Within optB88-vdW, ZrTeSe$_4$ (space group C2/m, monoclinic) is found to have a heat of formation of -0.68 eV atom⁻¹.

SrO$_2$ (space group Cmcm, orthorhombic) was studied in DFT-PBEsol, where its calculated band gap equals 2.50 eV.

LiVN$_2$ (space group I$\bar{4}$2d, tetragonal) was studied in DFT-PBEsol, where its Debye temperature derived from elastic moduli equals 583.5 K.

SrCaNCl (space group P$\bar{6}$m2, hexagonal) was studied in r2SCAN+D4, where its hole conductivity effective mass (directional harmonic mean) equals 3.057 m₀ and its ΔE relative to P63mc equals 0.27 meV/atom.